DFT results

rev-vdW-DF2 gives adsorbed NH$_{2}$NH on Me-amd-precovered (2.5 nm⁻²) Ir(111) (1.61 nm² cell, Me-amd: N,N'-dimethylacetamidinate) a closest N(ads)–Ir(surf) contact of 2.11 Å, a N–H bond length in the adsorbate of 1.03 Å and an internal N-N bond length of the adsorbate of 1.45 Å.